r2SCAN run on antifluorite Na2Se [Fm-3m], (110) surface, 4.8 Å film finished: mean distance to the nearest neighbour = 2.834 Å, distance between the film's outermost nuclei = 2.256 Å, shortest distance between two atoms = 2.834 Å
PET-OMat-S (machine-learned potential) run on GeSi3Sn2 [Imm2], (100) surface plane, 4.1 Å film, hydrogen-capped finished: surface energy relative to the bulk and H2 molecules = 0.143 J/m²
r2SCAN run on TaTiB4 [P6/mmm], neutral B vacancy, 24-atom cell finished: density of states within about 0.4 eV of the Fermi level = 0.158 states/eV per atom
PBEsol run on ordered In0.5Al1.5O3 [R3], tin-on-indium substitution (Sn_In), 1 in 4 finished: lattice constant a = 4.981 Å, lattice constant c = 13.32 Å, mean distance from the doped site to its 6 nearest neighbours = 2.219 Å, change in volume per atom = 0.650 %
r2SCAN run on Ag3Co [Pm-3m] (remark: not the ground state; doubtful: it includes the strain energy of another functional's geometry) finished: energy of formation = 0.4 eV per atom
HSE06@PBE run on diindium pentatelluride [Cmc2_1], two-dimensional (2D) nanosheet, 2 layers finished: ionization potential = 5.3 eV
PBE+D3(BJ) run on CdH4MgO4 [C2/m] finished: mean electronic relative permittivity = 3.110, long-wavelength refractive index (mean over directions) = 1.764
PBEsol run on vacancy-ordered double perovskite Cs2SnCl6 [Fm-3m], neutral Cl vacancy, 36-atom cell finished: mean outward shift of the defect site's first shell of neighbours = 0.031 Å, largest shift of a host atom = 0.153 Å
PBEsol run on hexagonal tantalum heminitride [P-31m], neutral interstitial hydrogen atom (H_i), 27-atom cell finished: largest shift of a host atom = 0.021 Å
revPBE run on Ga3PAsSb [P3m1], Sn substituting for Ga (next to 1 As and 3 P), 1 in 12 (remark: doubtful: it includes the strain energy of another functional's geometry) finished: substitution energy = 0.9 eV
MACE-MPA-0 (machine-learned potential) run on antiperovskite rubidium auride oxide finished: energy of formation = -0.7 eV per atom
PBEsol run on MgO5Zr2 [Cmcm], (001) surface plane, 10.4 Å film finished: electron affinity = 1.6 eV
LDA run on GeO16Si3Sn4 [Imm2] (remark: doubtful: it includes the strain energy of another functional's geometry) finished: energy of mixing from SnGeO4 and SnSiO4 in the Immm structure = -5.909 meV/atom
LDA run on MgPbSeTe [R3m], neutral selenium vacancy (V_Se), 28-atom cell, from the pure elements (remark: doubtful) finished: defect formation energy = 2.7 eV
HSE06@PBE run on AlGaS3 [C2/m], (001) surface plane, 13.5 Å film finished: theoretical band gap = 2.6 eV
PBE run on SSe3SnV [Cm] finished: density of states within about 0.2 eV of the Fermi level = 0.475 states/eV per atom, spin polarisation near the Fermi level = 36.28 %, largest spin moment on one atom = 0.724 μB